When the (321) surface plane of Hf₄O₅ (space group I4/m) is calculated with DFT (r2SCAN), the work function is 3.97 eV.
When the (041) surface plane of ZrTa₂C (space group Cmmm) is calculated with DFT (r2SCAN), the work function is 3.18 eV.
When the (001) surface plane of TiTa₂ (space group P4₂/mnm) is calculated with DFT (r2SCAN), the work function is 3.78 eV.
When the (20-3) surface of La4Cu2Te3 (space group C2/m) is calculated with DFT (r2SCAN), the work function is 2.88 eV.
We ran DFT (r2SCAN) on the (103) surface plane of Ta₂Nb₃Te₄ (space group C2/m) and found that its work function is 4.04 eV.
We ran DFT (r2SCAN) on the (001) surface plane of NbN (niobium nitride) (space group Fm3̄m) and found that its work function is 3.00 eV. When NbN (Fm-3m) is measured, the work function is 4.72 eV (MOCVD film, few at.% C and O).
When the (211) surface of cubic perovskite BaNbO3 (space group Pm-3m) is calculated with r²SCAN+rVV10, the work function is 2.62 eV.
We ran DFT (r2SCAN) on the (101̄7) surface plane of Sc₂Fe₃Co (space group R3̄m) and found that its work function is 3.40 eV.